Relaxed structures from a DFT study of these cases:
- W on Ga's site with added H near the interface of amorphous SiO2 on amorphous InGaZnO4
- W on Ga's site near the interface of amorphous SiO2 on amorphous InGaZnO4

They can include metastable forms and reference structures, such as a clean host or a free molecule. Learned potentials proposed many of the starting structures, and made any amorphous part.

A periodic cell (Ga19HIn20O150Si35WZn20, charge +1, net moment 1 μB), relaxed in r2SCAN:
246
Lattice="11 0 0 0 11 0 0 0 26.3236" pbc="T T T"
O 6.886 4.577 0.014
Si 9.338 10.114 0.099
O 4.75 10.313 0.088
O 7.643 10.002 0.161
O 9.78 0.588 0.432
O 6.734 1.927 0.425
O 1.571 7.507 0.508
Zn 8.86 2.181 0.626
O 4.646 3.79 0.59
Zn 0.48 5.821 0.55
Ga 6.298 0.187 0.717
O 2.165 2.521 0.735
O 2.093 10.433 0.826
In 5.419 5.841 0.927
O 9.581 6.079 0.983
O 6.648 7.521 1.165
O 10.024 9.083 1.178
In 8.65 7.608 1.898
Ga 0.947 8.784 1.872
Zn 3.036 3.915 1.964
In 1.938 1.042 2.205
O 9.097 3.324 2.154
O 1.125 4.8 2.166
O 6.091 10.828 2.486
O 4.342 5.464 2.688
Zn 4.663 9.422 2.665
Ga 10.745 3.687 2.831
O 2.761 8.504 2.809
O 0.007 7.563 3.1
O 6.031 2.909 3.151
O 0.762 10.289 3.172
O 0.493 2.086 3.299
O 3.554 10.977 3.334
O 3.175 2.586 3.439
Zn 7.904 2.618 3.46
Zn 3.706 7.046 3.736
O 8.191 8.603 3.653
Ga 5.622 4.585 3.77
Zn 7.501 10.373 3.805
O 7.085 5.707 3.876
Zn 0.876 5.996 3.85
In 5.093 1.258 3.998
Ga 2.301 9.864 4.13
O 8.604 0.938 4.174
O 5.171 8.281 4.251
O 10.442 4.635 4.459
In 10.687 0.682 4.621
Zn 6.88 7.47 4.838
In 9.992 8.279 4.791
O 2.463 6.204 4.947
Ga 2.594 2.257 5.164
O 6.284 10.953 5.261
O 1.759 0.621 5.417
O 4.859 4.665 5.45
In 8.488 5.039 5.362
O 7.409 3.253 5.499
O 2.596 9.07 5.712
O 10.193 10.027 5.796
O 4.282 1.915 5.889
O 8.621 7.043 5.858
Zn 5.139 9.396 5.902
O 0.213 7.128 6.119
O 10.212 1.993 6.232
Zn 10.964 3.791 6.249
In 8.026 1.301 6.281
O 1.966 3.627 6.307
Ga 3.247 5.063 6.27
Ga 1.927 7.573 6.532
Ga 5.78 3.61 6.706
O 6.233 8.013 6.96
O 9.566 4.853 7.274
In 2.086 10.584 7.269
O 4.278 10.24 7.438
O 6.27 1.94 7.481
O 3.014 6.42 7.481
Ga 10.023 6.731 7.509
Ga 4.64 1.067 7.62
O 6.745 4.957 7.655
Zn 9.978 10.033 7.732
O 7.98 10.74 7.8
O 4.163 3.999 7.905
Ga 7.53 8.898 7.915
Zn 10.577 1.838 8.233
O 9.246 8.268 8.24
O 1.635 8.704 8.195
O 2.871 1.387 8.28
O 0.393 0.112 8.427
O 8.687 2.227 8.37
Ga 2.524 3.2 8.414
Zn 5.696 6.586 8.35
Ga 8.084 3.992 8.578
O 0.703 3.401 8.805
O 0.336 6.331 8.854
Ga 7.152 1.194 9.207
In 2.285 7.081 9.445
O 5.259 0.675 9.496
O 4.41 7.598 9.543
In 4.815 9.61 9.479
O 6.832 8.935 9.621
Ga 10.819 4.804 9.686
O 6.843 3.077 9.833
Zn 5.117 3.914 9.825
O 8.964 4.956 9.909
Zn 0.887 9.639 9.912
O 3.305 3.19 10.251
O 6.095 5.688 10.377
O 2.929 10.198 10.418
In 3.114 1.203 10.697
O 10.225 10.222 10.703
O 3.134 5.802 10.842
O 7.756 0.516 10.875
In 8.3 9.408 11.02
Ga 7.812 5.753 11.184
O 1.469 8.18 11.216
Ga 4.725 6.553 11.313
O 9.738 2.509 11.361
O 0.521 4.982 11.394
Ga 10.472 0.831 11.6
Zn 2.356 4.213 11.589
O 8.662 7.311 11.634
O 1.216 1.469 11.748
In 7.707 2.522 11.72
O 5.608 8.018 12.066
O 5.684 2.402 12.247
In 0.57 6.862 12.547
In 2.857 9.43 12.514
Zn 10.451 3.855 12.578
O 7.645 4.525 12.558
O 3.52 1.077 12.849
O 4.599 5.491 13.11
O 9.853 0.019 13.243
O 7.541 9.325 13.15
Si 5.006 1.46 13.397
O 2.421 4.021 13.52
Zn 8.697 7.745 13.536
O 5.766 10.983 13.522
O 10.221 5.586 13.629
O 10.54 8.415 13.606
W 5.569 9.002 13.613
Zn 7.862 0.151 13.749
O 2.32 6.763 13.692
O 1.341 10.4 13.792
In 1.74 1.752 13.867
In 6.036 4.055 13.898
O 8.118 2.041 13.992
Si 3.178 5.412 13.982
O 10.784 2.651 14.088
Si 10.809 9.953 14.055
O 5.102 2.368 14.701
H 3.202 7.992 14.822
Si 9.389 2.522 14.917
O 6.211 7.768 14.869
O 3.827 8.73 15.023
Si 9.704 5.453 15.151
O 8.538 6.667 15.28
O 9.016 4.024 15.43
O 6.39 5.149 15.552
O 3.55 5.493 15.563
O 10.257 10.051 15.598
O 2.209 1.667 15.824
Si 6.927 6.599 15.772
O 9.606 1.544 16.182
O 10.916 5.677 16.171
O 5.263 10.4 16.255
O 7.798 10.7 16.389
Si 3.964 9.463 16.515
Si 9.404 10.993 16.594
O 2.636 10.255 16.889
O 4.33 3.557 17.109
Si 3.59 4.969 17.091
Si 6.425 0.01 17.233
Si 2.386 0.867 17.176
O 6.741 7.084 17.297
O 6.192 1.588 17.453
O 2.044 4.887 17.601
Si 0.524 5.445 17.648
O 4.362 8.35 17.564
Si 4.873 2.366 18.024
O 1.095 1.031 18.129
O 3.674 1.285 18.095
O 4.471 5.904 18.103
O 9.821 10.737 18.122
Si 5.373 7.238 18.166
O 0.516 6.925 18.306
O 10.564 4.446 18.489
O 6.436 10.256 18.663
Si 10.806 0.684 19.013
O 9.943 2.013 19.342
O 5.296 2.972 19.471
O 5.89 7.838 19.587
O 2.552 7.961 19.654
Si 10.299 3.517 19.791
Si 1.082 7.291 19.763
Si 5.899 9.442 19.96
O 4.351 9.79 20.298
O 3.089 3.994 20.428
O 0.254 10.956 20.37
O 0.115 8.338 20.52
O 1.208 5.927 20.604
O 0.633 3.406 20.694
Si 4.662 3.791 20.701
O 9.102 4.126 20.718
O 5.265 5.29 20.896
Si 3.295 8.722 20.883
Si 1.727 4.496 21.117
Si 0.579 9.688 21.302
O 6.741 9.809 21.273
O 2.155 9.549 21.674
O 3.998 7.572 21.797
O 4.894 2.968 22.07
Si 5.012 6.346 22.102
Si 8.799 3.975 22.302
O 6.464 6.936 22.448
O 7.49 3.068 22.538
O 1.92 4.659 22.706
O 10.805 9.839 22.688
Si 6.75 10.38 22.81
O 6.064 0.839 22.915
O 8.876 8.059 22.86
Si 6.077 2.437 23.03
O 10.133 3.41 23.016
O 8.545 5.422 23.049
O 8.325 10.626 23.139
Si 7.844 6.89 23.246
O 4.385 5.504 23.362
Si 9.431 9.491 23.42
O 6.072 9.362 23.841
Si 2.917 5.036 23.909
O 5.761 2.904 24.549
Si 10.56 3.434 24.585
O 2.365 6.348 24.709
O 0.728 2.344 24.83
O 2.964 3.69 24.818
O 7.579 6.937 24.856
O 9.732 9.443 24.998
O 2.982 0.919 25.142
O 2.842 9.097 25.072
O 10.91 4.926 25.169
O 9.124 3.181 25.337
Si 2.235 2.364 25.443
In 6.193 8.475 25.647
In 8.717 5.278 25.651
Si 2.764 7.58 25.691
Si 3.15 10.475 25.909
Si 5.95 3.241 26.118
O 4.319 7.29 26.165

A periodic cell (Ga19HIn20O150Si35WZn20, charge -1, net moment 1 μB), relaxed in r2SCAN:
246
Lattice="11 0 0 0 11 0 0 0 26.3236" pbc="T T T"
O 7.641 9.995 0.143
Si 9.332 10.079 0.126
O 6.742 1.901 0.339
O 9.797 0.546 0.466
O 4.649 3.732 0.53
O 1.527 7.477 0.464
Zn 8.848 2.137 0.59
Zn 0.453 5.768 0.601
Ga 6.286 0.174 0.7
O 2.144 2.493 0.702
O 2.139 10.448 0.758
In 5.384 5.804 0.906
O 9.548 6.006 0.99
O 6.61 7.488 1.14
O 9.977 9.008 1.182
In 8.6 7.534 1.905
Ga 0.894 8.66 1.905
Zn 2.974 3.868 1.968
In 1.89 0.977 2.167
O 9.03 3.227 2.157
O 1.052 4.707 2.183
O 6.041 10.766 2.444
O 4.273 5.372 2.638
Zn 4.621 9.338 2.674
Ga 10.677 3.583 2.846
O 2.687 8.418 2.788
O 5.981 2.811 3.103
O 10.946 7.425 3.067
O 0.729 10.219 3.086
O 0.443 1.987 3.304
O 3.501 10.891 3.286
O 3.119 2.507 3.413
Zn 7.843 2.466 3.45
Ga 5.546 4.481 3.732
Zn 3.643 6.96 3.711
O 8.146 8.525 3.672
Zn 7.382 10.261 3.829
O 7.003 5.608 3.86
Zn 0.771 5.865 3.933
In 5.012 1.183 3.971
Ga 2.236 9.809 4.117
O 8.553 0.79 4.178
O 5.125 8.173 4.208
O 10.353 4.469 4.495
In 10.627 0.56 4.611
In 9.945 8.138 4.772
O 2.428 6.067 4.904
Zn 6.818 7.369 4.856
Ga 2.515 2.172 5.134
O 6.132 10.855 5.229
In 8.383 4.909 5.339
O 1.732 0.513 5.367
O 4.761 4.513 5.401
O 7.295 3.105 5.498
O 2.664 8.952 5.647
O 10.651 9.783 5.724
O 8.586 6.918 5.831
O 4.204 1.832 5.88
Zn 5.015 9.269 5.912
O 0.202 6.914 6.027
In 7.916 1.192 6.297
O 10.11 1.777 6.3
O 1.846 3.507 6.289
Zn 10.832 3.588 6.323
Ga 3.169 4.927 6.262
Ga 1.909 7.463 6.453
Ga 5.658 3.467 6.679
O 6.202 7.896 6.898
In 1.941 10.415 7.218
O 9.421 4.715 7.259
O 8.167 10.418 7.336
O 3.086 6.363 7.394
O 6.133 1.783 7.511
Ga 10.032 6.549 7.459
O 4.202 10.101 7.502
Ga 4.475 0.933 7.595
O 6.604 4.87 7.58
Zn 10.005 9.781 7.55
Ga 7.543 8.753 7.843
O 3.996 3.824 7.855
O 1.537 8.534 8.071
O 2.697 1.187 8.214
O 9.251 8.05 8.237
Zn 10.328 1.582 8.337
Zn 5.643 6.538 8.285
O 8.476 2.192 8.421
Ga 2.342 2.988 8.369
O 0.271 10.893 8.502
Ga 7.975 4.028 8.571
O 0.419 6.008 8.66
O 0.515 3.159 8.762
Ga 6.806 1.436 9.31
In 2.29 6.919 9.345
O 4.364 7.533 9.496
O 6.814 9.099 9.497
O 5.025 0.692 9.553
In 4.756 9.548 9.567
Ga 10.795 4.631 9.67
O 6.61 3.264 9.843
Zn 4.802 3.986 9.766
O 8.958 4.897 9.93
Zn 0.485 9.402 9.883
O 3.081 2.969 10.189
O 6.335 5.963 10.328
O 3.45 5.442 10.534
In 3.052 1.022 10.743
O 7.607 0.734 10.809
O 1.184 7.918 10.824
O 3.1 10 10.869
O 10.047 10.28 10.854
In 8.033 9.63 11.125
Ga 7.947 5.877 11.229
Ga 4.812 6.499 11.22
O 0.551 4.927 11.343
O 9.771 2.51 11.441
Zn 2.35 4.153 11.528
Ga 10.511 0.839 11.728
In 7.726 2.667 11.684
O 8.831 7.388 11.785
O 1.258 1.44 11.886
O 5.293 8.117 11.997
O 5.7 2.559 12.28
In 0.47 6.928 12.431
Zn 10.494 3.886 12.618
O 7.726 4.604 12.576
O 3.646 1.045 12.995
O 4.671 5.477 13.01
In 3.253 9.741 13.087
O 2.357 6.704 13.305
W 6.074 9.117 13.284
O 6.081 0.133 13.386
O 9.982 0.115 13.419
Si 5.163 1.517 13.41
O 2.532 3.996 13.475
Zn 8.872 7.979 13.628
O 10.311 5.615 13.658
O 10.754 8.517 13.72
Si 3.223 5.456 13.82
In 6.114 4.116 13.918
In 1.834 1.87 13.952
O 1.474 10.553 14.025
Zn 8.028 0.328 14.083
O 8.229 2.213 14.083
O 10.886 2.772 14.178
O 7.749 9.447 14.194
Si 10.945 10.048 14.22
O 6.231 7.507 14.338
O 5.269 2.37 14.749
Si 9.5 2.651 15.013
Si 9.771 5.566 15.174
O 8.588 6.738 15.275
H 3.472 7.794 15.33
O 3.384 8.759 15.334
O 3.533 5.684 15.431
O 9.144 4.138 15.57
O 6.455 5.189 15.6
Si 6.928 6.689 15.561
O 10.336 10.123 15.75
O 2.228 1.909 15.937
O 10.98 5.876 16.183
O 9.712 1.638 16.261
O 5.229 10.521 16.311
O 7.85 10.884 16.516
Si 3.889 9.63 16.625
Si 9.468 0.098 16.701
O 4.386 3.724 16.989
Si 3.642 5.134 16.962
O 6.624 7.434 16.973
O 2.644 10.524 17.064
Si 6.415 0.14 17.259
Si 2.4 1.126 17.297
O 6.194 1.725 17.452
O 2.119 5.042 17.542
Si 0.594 5.581 17.636
O 4.327 8.586 17.737
O 4.541 6.081 17.945
Si 4.92 2.581 17.976
Si 5.41 7.435 18.048
O 3.678 1.58 18.207
O 9.893 10.846 18.23
O 1.109 1.286 18.257
O 0.59 7.034 18.354
O 10.651 4.55 18.471
O 6.449 10.414 18.704
Si 10.835 0.837 19.11
O 9.913 2.138 19.41
O 5.397 3.253 19.376
O 6.044 7.91 19.479
Si 10.34 3.646 19.782
Si 1.137 7.381 19.818
O 2.63 7.995 19.753
Si 5.991 9.49 19.95
O 3.128 4.116 20.367
O 4.457 9.811 20.373
O 0.302 0.105 20.463
O 0.187 8.469 20.535
O 0.681 3.484 20.666
Si 4.705 3.931 20.652
O 9.167 4.297 20.712
O 1.202 6.013 20.661
O 5.27 5.427 20.913
Si 3.366 8.791 20.96
Si 1.772 4.571 21.098
Si 0.646 9.805 21.345
O 6.87 9.801 21.254
O 2.227 9.668 21.699
O 4.042 7.658 21.911
O 4.942 3.025 21.968
Si 5.047 6.416 22.172
Si 8.838 4.054 22.281
O 7.52 3.146 22.464
O 6.511 6.985 22.488
O 1.992 4.662 22.68
O 10.875 9.892 22.738
O 6.135 0.878 22.778
Si 6.825 10.413 22.778
Si 6.115 2.474 22.939
O 8.934 8.108 22.85
O 10.154 3.442 22.986
O 8.586 5.474 23.073
O 8.393 10.679 23.138
Si 7.9 6.952 23.274
O 4.431 5.522 23.398
Si 9.485 9.533 23.44
O 6.138 9.416 23.817
Si 2.946 5.049 23.913
O 5.774 2.89 24.463
Si 10.575 3.427 24.564
O 2.355 6.366 24.656
O 0.746 2.336 24.771
O 2.968 3.699 24.806
O 7.64 6.997 24.875
O 2.832 9.091 25.023
O 9.761 9.45 25.012
O 3.002 0.93 25.066
O 10.922 4.909 25.163
O 9.141 3.146 25.303
Si 2.245 2.357 25.414
In 8.716 5.256 25.632
In 6.173 8.489 25.638
Si 2.737 7.583 25.669
Si 3.169 10.482 25.843
Si 5.949 3.216 26.045
O 4.289 7.282 26.144
O 6.862 4.571 26.238
O 4.78 10.314 26.287

A periodic cell (Ga19HIn20O150Si35WZn20, charge +2), relaxed in r2SCAN:
246
Lattice="11 0 0 0 11 0 0 0 26.3236" pbc="T T T"
O 6.892 4.579 0.012
Si 9.347 10.127 0.1
O 4.75 10.31 0.1
O 7.652 10.006 0.17
O 6.741 1.931 0.439
O 9.792 0.594 0.457
Zn 0.485 5.826 0.53
O 1.575 7.511 0.506
Zn 8.866 2.187 0.613
O 4.654 3.792 0.595
Ga 6.303 0.189 0.716
O 2.16 2.526 0.732
O 2.09 10.429 0.827
In 5.421 5.846 0.913
O 9.586 6.082 0.976
O 6.64 7.531 1.166
O 10.035 9.086 1.172
Zn 3.042 3.916 1.946
In 8.648 7.618 1.868
Ga 0.945 8.798 1.852
O 9.108 3.328 2.15
In 1.93 1.047 2.197
O 1.131 4.809 2.161
O 6.085 10.834 2.488
Zn 4.653 9.429 2.642
O 4.341 5.476 2.684
Ga 10.751 3.698 2.825
O 2.767 8.507 2.805
O 0.022 7.581 3.106
O 6.035 2.916 3.163
O 0.758 10.303 3.168
O 0.515 2.111 3.323
O 3.546 10.982 3.337
O 3.188 2.598 3.434
Zn 7.905 2.624 3.438
O 8.194 8.607 3.636
Zn 3.704 7.049 3.73
Ga 5.612 4.592 3.761
Zn 0.89 6.006 3.819
Zn 7.503 10.379 3.791
O 7.083 5.705 3.868
In 5.085 1.262 3.987
Ga 2.296 9.859 4.117
O 8.6 0.949 4.165
O 5.167 8.29 4.255
O 10.442 4.656 4.456
In 10.682 0.689 4.608
Zn 6.88 7.478 4.784
In 9.987 8.279 4.785
O 2.452 6.224 4.963
Ga 2.58 2.27 5.145
In 8.487 5.054 5.347
O 6.29 10.963 5.263
O 1.746 0.64 5.42
O 4.854 4.68 5.448
O 7.407 3.266 5.518
O 2.552 9.081 5.713
O 10.157 10.038 5.787
O 4.272 1.927 5.884
O 8.592 7.063 5.869
Zn 5.154 9.403 5.895
O 10.206 1.996 6.229
Zn 10.949 3.795 6.228
O 0.192 7.157 6.153
In 8.015 1.296 6.265
O 1.958 3.634 6.316
Ga 3.243 5.07 6.27
Ga 1.923 7.567 6.527
Ga 5.78 3.603 6.682
O 6.182 8.019 7.017
O 9.549 4.863 7.278
In 2.055 10.591 7.251
O 4.258 10.24 7.422
O 6.254 1.933 7.481
O 3.023 6.43 7.495
Ga 9.995 6.744 7.522
Ga 4.619 1.069 7.597
O 6.709 4.942 7.685
Zn 9.948 10.035 7.71
O 7.945 10.731 7.815
O 4.15 3.994 7.899
Ga 7.498 8.886 7.947
Zn 10.57 1.84 8.223
O 1.654 8.717 8.222
O 2.853 1.386 8.285
Zn 5.639 6.566 8.332
O 9.22 8.278 8.286
O 0.366 0.101 8.427
O 8.678 2.219 8.357
Ga 2.501 3.202 8.392
Ga 8.082 3.984 8.561
O 0.69 3.403 8.823
O 0.313 6.35 8.876
Ga 7.138 1.174 9.174
In 4.786 9.588 9.434
O 5.228 0.667 9.492
In 2.262 7.087 9.456
O 4.395 7.562 9.619
Ga 10.803 4.812 9.688
O 6.798 8.925 9.668
O 6.847 3.049 9.837
Zn 5.127 3.869 9.754
O 8.945 4.959 9.905
Zn 0.895 9.651 9.904
O 3.306 3.207 10.244
O 6.064 5.637 10.397
O 2.946 10.208 10.443
In 3.175 1.217 10.664
O 7.737 0.481 10.844
O 10.267 10.232 10.76
O 3.01 5.802 10.904
In 8.343 9.428 10.969
Ga 7.786 5.718 11.179
Ga 4.66 6.414 11.309
O 1.497 8.219 11.261
O 9.727 2.491 11.367
O 0.465 4.982 11.417
Ga 10.508 0.849 11.645
Zn 2.268 4.147 11.575
O 8.513 7.339 11.644
In 7.699 2.458 11.705
O 1.251 1.502 11.759
O 5.457 7.939 12.196
O 5.689 2.33 12.258
In 2.836 9.552 12.521
Zn 10.325 3.902 12.579
O 7.69 4.477 12.553
In 0.659 6.85 12.577
O 3.521 0.999 12.857
O 4.628 5.417 13.091
O 7.503 9.321 13.222
O 9.823 0.018 13.276
Si 4.995 1.417 13.414
O 2.415 4.012 13.518
Zn 8.747 7.686 13.525
O 10.206 5.646 13.639
O 10.551 8.417 13.585
W 5.626 8.974 13.588
O 5.757 10.937 13.59
O 2.407 6.764 13.712
O 1.327 10.418 13.789
Zn 7.879 0.153 13.913
In 1.748 1.816 13.875
In 6.089 3.988 13.913
O 8.097 2.062 14.034
Si 3.217 5.375 13.987
O 10.764 2.675 14.06
Si 10.803 9.95 14.064
O 5.079 2.338 14.706
O 6.165 7.706 14.848
H 3.262 7.996 14.761
Si 9.397 2.54 14.93
O 3.855 8.771 14.963
Si 9.717 5.477 15.174
O 8.535 6.679 15.296
O 9.038 4.043 15.447
O 6.419 5.112 15.545
O 3.594 5.449 15.559
O 10.27 10.034 15.612
O 2.207 1.683 15.825
Si 6.925 6.57 15.776
O 9.645 1.544 16.173
O 10.939 5.704 16.172
O 5.292 10.384 16.254
O 7.815 10.727 16.341
Si 3.98 9.463 16.494
Si 9.429 10.998 16.601
O 2.65 10.258 16.839
O 4.343 3.537 17.12
Si 3.601 4.945 17.098
Si 6.447 0.007 17.233
Si 2.391 0.864 17.168
O 6.727 7.076 17.285
O 6.203 1.58 17.459
O 4.348 8.319 17.515
O 2.05 4.874 17.585
Si 0.541 5.457 17.655
Si 4.881 2.349 18.043
O 1.097 0.999 18.116
O 3.682 1.264 18.088
O 4.473 5.888 18.106
O 9.808 10.746 18.133
Si 5.361 7.23 18.16
O 0.553 6.94 18.302
O 10.567 4.468 18.485
O 6.482 10.235 18.646
Si 10.81 0.691 19.021
O 9.957 2.03 19.323
O 5.304 2.956 19.485
O 5.884 7.84 19.569
O 2.583 7.974 19.651
Si 10.302 3.532 19.788
Si 1.113 7.303 19.764
Si 5.922 9.442 19.954
O 4.375 9.806 20.277
O 3.094 3.982 20.419
O 0.251 10.969 20.379
O 0.143 8.349 20.516
O 1.237 5.935 20.595
O 0.636 3.419 20.686
Si 4.665 3.79 20.709
O 9.103 4.134 20.714
O 5.259 5.294 20.894
Si 3.319 8.743 20.88
Si 1.739 4.498 21.113
Si 0.598 9.7 21.305
O 6.762 9.802 21.265
O 2.179 9.576 21.662
O 4.022 7.596 21.797
O 4.894 2.977 22.082
Si 5.021 6.355 22.101
Si 8.804 3.982 22.3
O 6.479 6.936 22.439
O 7.492 3.08 22.538
O 1.933 4.658 22.701
O 10.828 9.836 22.694
Si 6.769 10.385 22.801
O 6.079 0.842 22.896
O 8.889 8.065 22.864
Si 6.085 2.439 23.03
O 10.14 3.411 23.007
O 8.557 5.427 23.058
O 8.344 10.634 23.125
Si 7.854 6.897 23.246
O 4.391 5.518 23.363
Si 9.447 9.498 23.417
O 6.089 9.373 23.837
Si 2.925 5.04 23.907
O 5.769 2.891 24.556
Si 10.567 3.432 24.575
O 2.364 6.348 24.709
O 0.735 2.344 24.822
O 2.972 3.695 24.819
O 7.582 6.944 24.856
O 9.74 9.462 24.998
O 2.989 0.922 25.149
O 2.844 9.1 25.069
O 10.915 4.925 25.163
O 9.129 3.18 25.327
Si 2.24 2.368 25.438
In 8.723 5.278 25.638
In 6.196 8.479 25.639
Si 2.767 7.583 25.685
Si 3.152 10.476 25.909
Si 5.958 3.241 26.119
O 4.322 7.295 26.158

A periodic cell (Ga19HIn20O150Si35WZn20, net moment 2 μB), relaxed in r2SCAN:
246
Lattice="11 0 0 0 11 0 0 0 26.3236" pbc="T T T"
O 6.875 4.583 -0.001
O 7.639 10.011 0.143
Si 9.333 10.107 0.092
O 4.758 10.33 0.054
O 9.784 0.585 0.389
O 6.739 1.931 0.415
O 1.566 7.515 0.495
Zn 8.865 2.174 0.626
O 4.641 3.785 0.584
Zn 0.486 5.822 0.55
Ga 6.297 0.193 0.715
O 2.158 2.526 0.728
O 2.104 10.448 0.816
In 5.415 5.846 0.936
O 9.592 6.08 0.987
O 6.661 7.515 1.156
O 10.014 9.085 1.178
In 8.659 7.595 1.928
Ga 0.938 8.779 1.884
Zn 3.029 3.921 1.97
O 9.088 3.331 2.141
In 1.941 1.045 2.206
O 1.123 4.804 2.161
O 6.091 10.829 2.479
O 4.329 5.462 2.688
Zn 4.666 9.419 2.676
Ga 10.739 3.69 2.824
O 2.741 8.503 2.807
O 6.027 2.919 3.141
O 10.986 7.561 3.1
O 0.758 10.293 3.165
O 0.478 2.083 3.277
O 3.557 10.974 3.331
O 3.167 2.584 3.436
Zn 7.901 2.623 3.459
Zn 3.696 7.048 3.734
O 8.182 8.603 3.672
Ga 5.622 4.593 3.768
Zn 7.499 10.376 3.807
O 7.085 5.718 3.872
Zn 0.866 5.998 3.856
In 5.094 1.265 3.997
Ga 2.297 9.87 4.13
O 8.604 0.942 4.166
O 5.16 8.279 4.249
O 10.439 4.635 4.454
In 10.684 0.687 4.619
In 9.985 8.283 4.809
O 2.455 6.208 4.948
Zn 6.872 7.472 4.856
Ga 2.594 2.263 5.168
O 6.281 10.957 5.261
O 1.758 0.627 5.41
O 4.858 4.672 5.449
In 8.485 5.04 5.363
O 7.402 3.253 5.497
O 2.596 9.075 5.711
O 10.202 10.035 5.807
O 4.284 1.924 5.891
O 8.619 7.042 5.882
Zn 5.131 9.401 5.899
O 0.211 7.126 6.127
O 10.208 1.997 6.232
Zn 10.961 3.795 6.246
In 8.022 1.298 6.281
O 1.964 3.631 6.312
Ga 3.244 5.068 6.269
Ga 1.925 7.578 6.534
Ga 5.778 3.608 6.702
O 6.224 8.013 6.953
O 9.563 4.849 7.282
In 2.081 10.59 7.267
O 4.276 10.246 7.44
O 6.27 1.941 7.487
O 3.018 6.426 7.482
Ga 10.014 6.733 7.516
Ga 4.641 1.072 7.623
O 6.742 4.956 7.656
Zn 9.972 10.041 7.741
O 7.972 10.741 7.813
O 4.165 4.005 7.907
Ga 7.525 8.894 7.91
Zn 10.58 1.843 8.23
O 1.637 8.706 8.195
O 2.873 1.394 8.285
Zn 5.677 6.581 8.331
O 9.242 8.273 8.259
O 0.394 0.117 8.434
O 8.688 2.223 8.381
Ga 2.523 3.208 8.417
Ga 8.088 3.992 8.572
O 0.703 3.4 8.817
O 0.328 6.335 8.864
Ga 7.154 1.189 9.214
In 2.28 7.079 9.446
O 5.259 0.677 9.508
O 4.408 7.591 9.546
In 4.81 9.608 9.474
O 6.825 8.93 9.619
Ga 10.815 4.803 9.691
O 6.843 3.076 9.834
Zn 5.122 3.924 9.811
O 8.959 4.947 9.92
Zn 0.895 9.645 9.907
O 3.312 3.2 10.256
O 6.092 5.683 10.388
O 2.927 10.203 10.417
In 3.132 1.208 10.693
O 10.23 10.222 10.704
O 7.761 0.518 10.901
O 3.118 5.819 10.871
In 8.311 9.394 10.995
Ga 7.81 5.758 11.185
O 1.468 8.188 11.221
Ga 4.722 6.56 11.308
O 9.747 2.511 11.372
O 0.521 4.981 11.401
Ga 10.483 0.833 11.59
Zn 2.356 4.211 11.593
O 8.679 7.307 11.635
In 7.714 2.547 11.71
O 1.225 1.471 11.753
O 5.618 8.007 12.075
O 5.696 2.413 12.263
In 0.573 6.863 12.542
In 2.865 9.429 12.504
Zn 10.467 3.85 12.588
O 7.648 4.537 12.571
O 3.531 1.083 12.855
O 4.593 5.491 13.127
O 7.554 9.326 13.131
O 9.875 0.029 13.244
Si 5.015 1.465 13.407
O 2.413 4.022 13.53
Zn 8.704 7.751 13.534
O 5.778 10.991 13.526
Zn 7.875 0.171 13.645
O 10.226 5.583 13.635
O 10.547 8.416 13.615
W 5.584 9.008 13.612
O 2.31 6.763 13.716
O 1.353 10.4 13.808
In 1.745 1.745 13.865
In 6.032 4.062 13.896
O 8.125 2.044 13.99
Si 3.172 5.412 13.991
O 10.792 2.651 14.108
Si 10.819 9.955 14.059
O 5.105 2.372 14.714
H 3.189 7.991 14.804
Si 9.389 2.518 14.921
O 6.23 7.78 14.88
O 3.825 8.718 15.022
Si 9.707 5.447 15.153
O 8.548 6.665 15.29
O 9.018 4.021 15.441
O 6.392 5.154 15.556
O 3.543 5.489 15.575
O 10.26 10.052 15.601
O 2.219 1.661 15.826
Si 6.934 6.602 15.773
O 9.594 1.541 16.192
O 10.923 5.666 16.172
O 5.258 10.396 16.257
O 7.799 10.679 16.418
Si 3.963 9.451 16.507
Si 9.4 10.986 16.595
O 2.637 10.245 16.893
O 4.328 3.554 17.121
Si 3.591 4.966 17.099
Si 6.422 0.003 17.235
Si 2.393 0.859 17.174
O 6.747 7.078 17.305
O 6.195 1.584 17.453
O 2.046 4.886 17.619
Si 0.524 5.437 17.649
O 4.364 8.344 17.564
Si 4.876 2.358 18.024
O 1.103 1.03 18.13
O 3.679 1.275 18.098
O 4.474 5.9 18.111
O 9.833 10.727 18.121
Si 5.377 7.235 18.165
O 0.505 6.92 18.306
O 10.566 4.436 18.489
O 6.419 10.258 18.671
Si 10.816 0.674 19.01
O 9.951 2 19.345
O 5.3 2.96 19.474
O 5.887 7.835 19.59
O 2.544 7.96 19.649
Si 10.302 3.505 19.79
Si 1.076 7.286 19.76
Si 5.893 9.439 19.964
O 4.345 9.782 20.309
O 3.091 3.99 20.424
O 0.27 10.946 20.365
O 0.108 8.329 20.522
O 1.207 5.921 20.596
O 0.636 3.401 20.693
Si 4.663 3.781 20.701
O 9.099 4.11 20.708
O 5.271 5.277 20.896
Si 3.29 8.709 20.884
Si 1.73 4.493 21.114
Si 0.577 9.679 21.304
O 6.741 9.809 21.27
O 2.15 9.53 21.682
O 3.991 7.553 21.788
O 4.888 2.955 22.068
Si 5.014 6.336 22.1
Si 8.793 3.97 22.294
O 6.462 6.936 22.439
O 7.484 3.063 22.529
O 1.923 4.664 22.699
O 10.799 9.838 22.686
O 8.873 8.057 22.841
Si 6.75 10.374 22.811
O 6.064 0.832 22.915
Si 6.074 2.432 23.032
O 10.127 3.407 23.009
O 8.542 5.422 23.017
O 8.326 10.623 23.136
Si 7.844 6.885 23.237
O 4.388 5.496 23.358
Si 9.427 9.482 23.419
O 6.076 9.348 23.831
Si 2.916 5.043 23.909
O 5.756 2.902 24.545
Si 10.557 3.441 24.58
O 2.366 6.365 24.69
O 0.727 2.353 24.816
O 2.959 3.7 24.814
O 7.586 6.932 24.843
O 9.725 9.419 24.994
O 2.979 0.931 25.123
O 2.841 9.107 25.061
O 10.91 4.934 25.155
O 9.124 3.186 25.335
Si 2.231 2.371 25.44
In 8.715 5.28 25.67
Si 2.763 7.592 25.686
In 6.197 8.476 25.652
Si 3.154 10.488 25.898
Si 5.947 3.242 26.117
O 4.316 7.295 26.158
